{"compound": "first transition state in the aqueous cleavage of the Si-O bond of Si(OH)3-OSi(OH)3 (a cluster model of SiO2) by OH⁻ with N(CH3)4⁺", "system": "3 further explicit waters, etchant at 1 mol/L, its parts already together, associative path; at this point: Si-O forms and 2 H transfers", "method": "B3LYP-D4/C-PCM", "silicon–oxygen separation along the bond to the leaving group [Å]": 1.652, "magnitude of the unstable-mode frequency [cm-1]": 1064, "interatomic distance r(Si-O) for the developing bond [Å]": 1.913, "angle of the bond being formed to the leaving-group bond [°]": 90}
{"compound": "third transition state in the aqueous cleavage of the Si-O bond of SiF3-OB(OH)3⁻ (a cluster model of borosilicate glass) by H3PO4", "system": "3 further explicit waters, etchant at 1 mol/L, associative path; at this point: Si-O forms", "method": "B3LYP-D4/C-PCM", "silicon–oxygen separation along the bond to the leaving group [Å]": 1.786, "magnitude of the unstable-mode frequency [cm-1]": 76, "interatomic distance r(Si-O) for the developing bond [Å]": 3.123, "angle of the bond being formed to the leaving-group bond [°]": 81}